Calculated properties

Calculations on O at an interstitial site in amorphous InGaZnO4 formed by cooling at 270 K/ps (at a site where it rests at charge 0 as a peroxide ion, with O bonded to Ga at 2.10 Å, In at 2.19 Å, Ga at 2.28 Å, and O bonded to In at 2.22 Å, In at 2.24 Å) with HSE06 (remark: a learned potential made the glass; not checked against measurements, and a related check on crystals missed; a single hole may be bound too weakly; one site in one model; includes a lasting rearrangement of the glass) yield an effective correlation energy U of -0.43 eV.
Calculations on an unsaturated bond on a C atom bonded to three Si atoms, close to the interface of SiO2 on the polar faces of 4H-SiC, model 4 (0.9 Å into the 4H-SiC from interface 2, the C face, (000-1), of 4H-SiC against SiO2) with HISS (remark: one site in one model; the same calculation in HSE06 failed its lab check) yield an effective correlation energy U (charge 0) of 2.28 eV.